First-principles data

Formula	Space group	Case	Theory	Remark	Energy change ΔE on forming the pair from isolated defects [eV]
Au2Cu16Pt3Zn3	P1, no. 1	mid pair	r2SCAN	doubtful: the reference from which the result counts may be unsound	-0.113
Au3Cd2Cu10La6Sn9	P2, no. 3	widely separated impurity pair	r2SCAN+SOC	doubtful: it includes the strain energy of another functional's geometry	0.074
LiSe8Sn7	Fmmm, no. 69	pair in the close arrangement	HSE06	doubtful: it includes the strain energy of another functional's geometry	0.191
Sb7Y	Cm, no. 8	mid pair	r2SCAN+D3(BJ)-ATM+SOC	doubtful: it includes the strain energy of another functional's geometry	-0.463
Co7InMn4Si4	Amm2, no. 38	mid pair	PBEsol	doubtful	-0.398
IrPd4Pt5Si5	C2, no. 5	mid pair	r2SCAN+SOC	doubtful: it includes the strain energy of another functional's geometry	0.117
As3CdIn7P4Sb	P1, no. 1	mid pair	WC	doubtful: it includes the strain energy of another functional's geometry	0.082
Co2S25	P1	middle pair	PET-OMat-S (machine-learned potential)	doubtful: it includes the strain energy of another functional's geometry	-1.824